| Compound | Symmetry | System | Theory | Result |
|---|---|---|---|---|
| CN$_3$Zr$_4$ | R$\bar{3}$m, rhombohedral | - | DFT (PBEsol) | density of states within about 0.4 eV of the Fermi energy 0.275 states/eV per atom |
| monoclinic Li$_2$MnO$_3$ | - | neutral missing Li atom (v$_{\mathrm{Li}}$) (site 1 of 3), 36-atom cell, μ$_i$ = μ$_i$(pure element) | DFT-LDA | ΔE$_f$ 4.3 eV |